[r2SCAN+rVV10 fit to orders] RuXeF7 [P2_1/c], transition: Néel: Néel temperature in the mean-field approximation from a fit to the energies of magnetic configurations = 6.0 K, Weiss constant from a fit to ordered spin states = -7 K, spin-wave bandwidth from exchange constants fitted to magnetic orderings = 1 meV, magnon velocity v_m by energy-mapping analysis = 0.70 km s⁻¹
[r2SCAN meta-GGA] ε1-Cu3Ge [Pmmn], (101) surface: vacuum work function = 4.56 eV [expt.: Cu3Ge (ε1 (orthorhombic), Pmmn): work function = 4.47 eV (film, epitaxial on c-plane sapphire, twinned, average over surface, KPFM)]
[r2SCAN meta-GGA] Co2Ni3In [P2_1/m]: volumetric mass density = 9.36 g/cm^3, formation energy ΔE_cp relative to the most competing phases = 147 meV per atom, crystal binding energy relative to isolated atoms = 4.25 eV per atom, density of states at the Fermi level = 0.87 per eV per atom
[r2SCAN meta-GGA] AlF3 [R3m]: heat of formation = -3.62 eV per atom [expt.: AlF3 (hexagonal, R-3c): formation enthalpy = -1510.4 kJ/mol (298 K)]
[r2SCAN meta-GGA] SrMn2Ge [Pna21]: computed band gap = 0.00 eV
[r2SCAN meta-GGA] Ba2AgC [P1]: volumetric mass density = 4.88 g/cm^3, formation energy ΔE_cp relative to the most competing phases = 13 meV per atom, crystal binding energy relative to isolated atoms = 3.82 eV per atom, density of states at the Fermi level = 0.51 per eV per atom
[r2SCAN+D4] VSe2 [Pnnm]: heat of formation = -0.82 eV per atom
[r2SCAN+rVV10] Cu3VS3 [Cmm2]: largest site-resolved magnetic moment = 1.33 μ_B, μ_0M_s = 0.01 T, modulus of the electron spin polarization P(E_F) = 22 %
[r2SCAN meta-GGA] PtGeO3 [P-1]: V/N = 10.5 Å³/atom
[r2SCAN meta-GGA] Mn4Cu3Ga [P4/mmm]: magnetization M = 0.00 μB per atom
[r2SCAN meta-GGA] GaPO4 [I41]: volumetric mass density = 3.25 g/cm^3, formation energy ΔE_cp relative to the most competing phases = 233 meV per atom, crystal binding energy relative to isolated atoms = 5.01 eV per atom [expt.: GaPO4 (trigonal, P3121): density = 3.567 g/cm³]
[r2SCAN meta-GGA] Pd2InF7 [P2/m]: V/N = 15.3 Å³/atom